Calculated properties

Compound & Symmetry & Case & Functional & Remark & Result \\
\hline
CaSn2Se3 & P-3m1 & - & SevenNet-0 (machine-learned potential) & - & G_Hill 21.89 GPa; isotropic Young's modulus in the Voigt–Reuss–Hill (VRH) scheme 57.30 GPa; C11 77.73 GPa; C12 30.60 GPa; C13 41.10 GPa; C33 68.39 GPa \\
FeCo4Ga3 & R-3m, No. 166 & -3% biaxial strain in the (0001) plane, other dimensions held & PBEsol+DMFT & - & maximum PM-phase persistent d-shell moment 2.482 μB; highest instantaneous on-site magnetic moment of the d electrons 2.707 μB \\
In4As3Sb & P-4m2, No. 115 & - & PET-OMAD-S (machine-learned potential) & - & volume per atom 29.8 Å3/atom \\
Hf2PdNiSi4 & Pm, No. 6 & - & PET-OMat-S (machine-learned potential) & - & G_Hill 50.39 GPa; isotropic Young's modulus in the Voigt–Reuss–Hill (VRH) scheme 134.5 GPa; ν (Hill average) 0.334; longitudinal acoustic velocity (polycrystalline average) 4.917 km s⁻¹; aggregate shear-wave velocity VS 2.453 km s⁻¹; Debye temperature from elastic wave velocities 327.0 K \\
CdFeIr2 & Fm-3m, No. 225 & - & SOGGA & without LO-TO splitting & highest-frequency Γ mode without LO–TO splitting 222 cm^-1 \\
Ag2ScTlS4 & I-4 & - & PET-OMat-S (machine-learned potential) & - & frequency of the lowest Γ-point optical mode (negative values denote imaginary frequencies) 26.97 cm^-1 \\
Pd2B & Pnnm, No. 58 & at 4 GPa & DFT-r2SCAN & - & density of states N(E) averaged over approximately EF ± 0.2 eV 0.258 states/eV per atom \\
Ta6Mo & I4/mmm, No. 139 & at 3 GPa & DFT-PBEsol & - & volume per atom 17.1 Å3/atom \\
Ba3Mg2Cu2As4 & P-3m1, No. 164 & +2% uniaxial strain along [11-20] & PET-OMAD-S (machine-learned potential) & - & strain energy 2.498 meV atom⁻¹; σ_uniaxial (tensile > 0) 1.581 GPa \\
Re4Fe7RhSi4 & P-43m, No. 215 & - & MS-PBEl & - & density of states N(E) averaged over approximately EF ± 0.4 eV 0.648 states/eV per atom; spin polarization near the Fermi level 47.66 %; largest local magnetic moment (spin contribution) 1.472 μB \\
ZnP2 & Pna2_1, No. 33 & at 5 GPa & DFT-r2SCAN & - & CBM effective mass 0.46 m_e \\
Co2NiCu & P21/m & - & BEEF-vdW & - & magnetic moment 0.93 μ_B/atom \\